Calculated properties

## TiSi2(010) [Cmcm] on Mo2N(101) [I4_1/amd]
r²SCAN+rVV10 results
minimum distance across the interface d_min: 2.40 Å
contact potential difference V_CPD: 0.621 eV

## P4bm Ba2TiSi2O8(100) on R-3 NiTiO3(0001)
r²SCAN+rVV10 results
work per unit area to separate the interface into two free surfaces: 1.28 J/m^2
minimum distance across the interface d_min: 1.99 Å
potential step due to the interface dipole: -0.375 eV

## Ti3VC4 [Cmmm]
r²SCAN results
bulk modulus B_0: 278 GPa

## F-43m ScPtSb(100) on P21/c TaON(11-1)
r²SCAN+rVV10 results
work per unit area to separate the interface into two free surfaces: 1.32 J/m^2
minimum distance across the interface d_min: 2.08 Å
potential step due to the interface dipole: -0.275 eV

## YSi in contact with Si(110)
r²SCAN results
γ_int: 0.908 J/m^2

## TiN(100) [Fm-3m] on YF3(010) [Pnma]
r²SCAN+rVV10 results
minimum distance across the interface d_min: 2.31 Å
potential step due to the interface dipole: 0.0713 eV

## MoSe2(0001) [P6_3/mmc] on Cu2CdGeTe4(110) [I-42m]
r²SCAN+rVV10 results
work per unit area to separate the interface into two free surfaces: 0.238 J/m^2
minimum distance across the interface d_min: 2.44 Å
potential step due to the interface dipole: -0.431 eV

## BP(100) [F-43m]/Bi2OS2(001) [P4/nmm]
r²SCAN+rVV10 with HSE06 band edges results
VBO (BP − Bi2OS2): 0.736 eV
CBO (BP − Bi2OS2): 1.75 eV